compound & symmetry & functional & result \\
\hline
NdOs4P12 & Im-3 & r2SCAN & mean Bader basin volume (Nd) 17.7 Å³; mean Bader basin volume (Os) 16.5 Å³; mean Bader basin volume (P) 15.2 Å³ \\
HfNi8 & I4/mmm & r2SCAN & bulk modulus 205 GPa \\
ScHfRh$_{4}$Si$_{2}$ & Amm2 & r2SCAN & volume 15 Å³/atom \\
FrPbF3 & R3c & r2SCAN shifted to the HSE06 gap + SOC & onset of direct absorption at 1 per μm 3.45 eV; calculated onset above band gap 0.03 eV; onset of direct absorption at 10 per μm 4.83 eV; direct absorption at 589 nm 0.00 per μm; efficiency of an ideal solar cell 0.5 μm thick by direct absorption 1.3 % \\
Ti$_{6}$RhPd$_{5}$ & Immm & r2SCAN & resistivity times mean free path along worst axis 12.5 ×10⁻¹⁶ Ω m² \\
ZrNi$_{4}$Ag & F$\bar{4}$3m & r2SCAN & mean Bader charge (Zr) 1.71 e; mean Bader charge (Ni) -0.35 e; mean Bader charge (Ag) -0.29 e \\
MgRhAu$_{2}$ & P4/mmm & r2SCAN & interband ε2 (3 eV) 11; interband ε2 (5 eV) 5.3 \\
Sc$_{6}$CSe$_{5}$ & C2/m & r2SCAN & volume 19 Å³/atom \\
Y6AgGe2S14 & P1 & r2SCAN & distance to the next valence band of its spin 0.01 eV \\
Hf2AlB6 & P6/mmm & r2SCAN & mean Bader charge (Hf) 1.66 e; mean Bader charge (Al) 2.35 e; mean Bader charge (B) -0.95 e \\
Rb6I2Cl3 & C2/m & r2SCAN+rVV10 & electrons outside the atoms per formula unit 0.48 \\
NaCdP & Pnma & r2SCAN & distance to the next valence band 0.00 eV \\
BaAlGe & P6$_{3}$/mmc & r2SCAN & permittivity at 633 nm (ε1) 12; permittivity at 633 nm (ε2) 14 \\
CsSrMn$_{2}$Cl$_{8}$ & P$\bar{3}$ & r2SCAN+U+rVV10 & field gradient Vzz (Cs) 0.94 ×10²¹ V/m²; field gradient's asymmetry (Cs) 0.00; quadrupole coupling size (Cs) 0.078 MHz; highest NQR line (Cs) 0.017 MHz; field gradient Vzz (Sr) -2.38 ×10²¹ V/m²; field gradient's asymmetry (Sr) 0.00 \\
RbReO$_{2}$F$_{4}$ & P$\bar{4}$2$_{1}$m & r2SCAN+rVV10 & mean Bader basin volume (Rb) 26.8 Å³; mean Bader basin volume (Re) 8.8 Å³; mean Bader basin volume (O) 18.7 Å³; mean Bader basin volume (F) 16.3 Å³ \\
CaSO$_{3}$ & P2$_{1}$/c & r2SCAN shifted to the HSE06 gap & onset of direct absorption at 1 per μm 6.56 eV; calculated onset above band gap 0.11 eV; onset of direct absorption at 10 per μm 6.59 eV; direct absorption at 589 nm 0.00 per μm; efficiency of an ideal solar cell 0.5 μm thick by direct absorption 0.0 % \\
YPd$_{3}$Ga$_{4}$ & P4/mmm & r2SCAN & field gradient Vzz (Y) 7.42 ×10²¹ V/m²; field gradient's asymmetry (Y) 0.00; field gradient Vzz (Ga) -1.45 ×10²¹ V/m²; field gradient's asymmetry (Ga) 0.16; quadrupole coupling size (Ga) 6.01 MHz; highest NQR line (Ga) 3.02 MHz \\
Ca4Bi2S & I4/mmm & r2SCAN+rVV10 & mean Bader charge (Ca) 1.42 e; mean Bader charge (Bi) -2.04 e; mean Bader charge (S) -1.60 e \\
CaCd$_{3}$Br$_{8}$ & R$\bar{3}$m & r2SCAN+rVV10 & electron mass (in the ab plane) 0.31 m_e; electron mass (along c) 0.35 m_e \\
Y$_{3}$Ru$_{2}$Ge & P4/mmm & r2SCAN & width of hyperbolic range 0.00 eV; mean interband ε2 from 800 to 2500 nm 32 \\
Pd6GaAl & Cmmm & r2SCAN & permittivity at 633 nm (ε1) -5.1; permittivity at 633 nm (ε2) 21 \\
InRh$_{2}$Te$_{3}$ & P$\bar{3}$m1 & HSE06 & calculated band gap 0.0 eV \\
La(OH)$_{2}$F & P2$_{1}$/m & r2SCAN & energy above hull 0.0 meV/atom; cohesive energy 5.15 eV/atom; density 4.63 g/cm³ \\
Sc$_{2}$IrGa & P4/mmm & r2SCAN & unscreened plasma energy of free electrons 3.85 eV; least unscreened plasma energy over polarisations 3.22 eV; lowest plasmon 14.49 eV; plasmonic quality −ε1/ε2 at 633 nm 0.01; sunlight absorbed by an opaque piece 44 %; daylight through a 10 nm film 27 % \\